- FeCoAs (P-62m), compare: mixture: LDA against the same mixture relaxed again energy above the competing phase assemblage in the local-density approximation -48 meV atom⁻¹
- Ba10Au3I17 (P2_1/m, #11), compare: mixture: LDA against the same mixture relaxed again energy above the competing phase assemblage in the local-density approximation 40 meV atom⁻¹
- NiPd3Be4 (P4/mmm, #123), compare: mixture: LDA against the same mixture relaxed again energy above the competing phase assemblage in the local-density approximation 11 meV atom⁻¹
- Tl2Ag2HfTe4 (P4_2/mcm, #132), compare: mixture: LDA against the same mixture relaxed again energy above the competing phase assemblage in the local-density approximation 59 meV atom⁻¹
- Ni2IrPt2 (R-3m, #166), compare: mixture: LDA against the same mixture relaxed again energy above the competing phase assemblage in the local-density approximation 48 meV atom⁻¹
- RaZn7Sc16O32 (P-43m, #215), compare: mixture: LDA against the same mixture relaxed again energy above the competing phase assemblage in the local-density approximation 65 meV atom⁻¹
- CuMo2N3 (P-6m2, #187), compare: mixture: LDA against the same mixture relaxed again energy above the competing phase assemblage in the local-density approximation 7 meV atom⁻¹
- Y4Te4I (I4/m), compare: mixture: LDA against the same mixture relaxed again energy above the competing phase assemblage in the local-density approximation 36 meV atom⁻¹
- KNaCaLu4O8 (P2_1/m, #11), compare: mixture: LDA against the same mixture relaxed again energy above the competing phase assemblage in the local-density approximation 51 meV atom⁻¹
- Sc2HfIr (Cmcm, #63), compare: mixture: LDA against the same mixture relaxed again energy above the competing phase assemblage in the local-density approximation 104 meV atom⁻¹
- antiperovskite La3AlC, compare: mixture: LDA against the same mixture energy above the competing phase assemblage in the local-density approximation 90 meV atom⁻¹
- chalcopyrite BeSiP2, compare: mixture: LDA against the same mixture energy above the competing phase assemblage in the local-density approximation -133 meV atom⁻¹